Computed values

| compound | symmetry | case | method | calculated E_g [eV] | expt. |
|---|---|---|---|---|---|
| GdSc4 | I4/mmm | - | LDA (VWN) | 0.0 | - |
| Mg2HfZrN4 | P2/m | +2.4% biaxial strain in the (010) plane | r²SCAN | 1.4 | - |
| Ca2GeSe4Sn | P2/m | - | HSE | 1.5 | - |
| Ge2Si3 | R-3m | - | PBEsol+SOC | 0.4 | - |
| Al3N4Sc | R3m | - | r²SCAN | 3.5 | - |
| GaMn2Ti | Fm-3m | under biaxial strain of -2.4% in the (001) plane | GGA-PBEsol | 0.0 | - |
| Heusler AlNi2Zr | - | - | DFT-LDA | 0.0 | band gap = 0 eV (Heusler, a metal, no gap) |
| Bi2In2Se5 | P-3m1 | - | vdW-DF-C09 | 0.0 | - |